Calculated properties

Q: What does r2SCAN+U+rVV10 give for the (10-11) face of MnV5Cl12 [No. 164] (remark: may be polar)?
A: The specific surface energy is 0.71 J/m^2.

Q: What does Boltzmann equation in r2SCAN+rVV10 give for Rb3In10Sb7 [Cc] (temperature: 150)?
A: The mean relative phonon linewidth at 150 K (BTE, r2SCAN) is 4.50 % and the off-diagonal fraction κOD/κL at 150 K (BTE, r2SCAN) is 26.08 %.